Computed values

NaLi2(NH)(NH2) [Pm] / r²SCAN shifted to the HSE06 gap / computed onset above band gap 0.34 eV / onset of direct absorption at 10 per μm 5.11 eV / direct absorption at 589 nm 0.00 per μm / efficiency of an ideal solar cell 0.5 μm thick by direct absorption 5.8 %
NbIBrCl₂ [No. 71] / r²SCAN+rVV10 shifted to the HSE06 gap / computed onset above band gap 0.04 eV / onset of direct absorption at 10 per μm 2.60 eV / direct absorption at 589 nm 1.2 per μm / efficiency of an ideal solar cell 0.5 μm thick by direct absorption 19.7 %
Ba₃CeU₂O₉ [No. 156] / r²SCAN+U shifted to the HSE06 gap / computed onset above band gap 0.24 eV / onset of direct absorption at 10 per μm 5.59 eV / direct absorption at 589 nm 0.47 per μm / efficiency of an ideal solar cell 0.5 μm thick by direct absorption 16.7 %
SnGe₂Br₆ [No. 164] / r²SCAN+rVV10 shifted to the HSE06 gap / computed onset above band gap 0.59 eV / onset of direct absorption at 10 per μm 3.69 eV / direct absorption at 589 nm 0.00 per μm / efficiency of an ideal solar cell 0.5 μm thick by direct absorption 5.5 %
Cd₂GeTe₄ [No. 82] / r²SCAN+rVV10 shifted to the HSE06 gap / computed onset above band gap 0.09 eV / onset of direct absorption at 10 per μm 2.03 eV / direct absorption at 589 nm 16 per μm / efficiency of an ideal solar cell 0.5 μm thick by direct absorption 30.0 %
Cs₃NaIrO₆ [No. 167] / r²SCAN shifted to the HSE06 gap / computed onset above band gap 0.06 eV / onset of direct absorption at 10 per μm 1.68 eV / direct absorption at 589 nm 1.2 per μm / efficiency of an ideal solar cell 0.5 μm thick by direct absorption 25.9 %
RbGeBr₃ [No. 160] / r²SCAN+rVV10 shifted to the HSE06 gap / computed onset above band gap 0.11 eV / onset of direct absorption at 10 per μm 2.28 eV / direct absorption at 589 nm 7.8 per μm / efficiency of an ideal solar cell 0.5 μm thick by direct absorption 30.2 %
K₂CaCdAs₂ [No. 115] / r²SCAN+rVV10 shifted to the HSE06 gap / computed onset above band gap 0.07 eV / onset of direct absorption at 10 per μm 2.43 eV / direct absorption at 589 nm 6.6 per μm / efficiency of an ideal solar cell 0.5 μm thick by direct absorption 30.2 %
TlFe₂S₃ [No. 11] / r²SCAN shifted to the HSE06 gap / computed onset above band gap 0.12 eV / onset of direct absorption at 10 per μm 2.51 eV / direct absorption at 589 nm 0.00 per μm / efficiency of an ideal solar cell 0.5 μm thick by direct absorption 14.3 %
NiTaO(PO₄)₂ [No. 62] / r²SCAN+U shifted to the HSE06 gap / computed onset above band gap 0.00 eV / onset of direct absorption at 10 per μm 2.43 eV / direct absorption at 589 nm 9.1 per μm / efficiency of an ideal solar cell 0.5 μm thick by direct absorption 29.7 %
Rb₄UBr₇ [No. 12] / r²SCAN+U shifted to the HSE06 gap / computed onset above band gap 0.01 eV / onset of direct absorption at 10 per μm 5.74 eV / direct absorption at 589 nm 0.00 per μm / efficiency of an ideal solar cell 0.5 μm thick by direct absorption 8.6 %
La₂HAsO [No. 119] / r²SCAN shifted to the HSE06 gap / computed onset above band gap 0.27 eV / onset of direct absorption at 10 per μm 1.95 eV / direct absorption at 589 nm 15 per μm / efficiency of an ideal solar cell 0.5 μm thick by direct absorption 10.6 %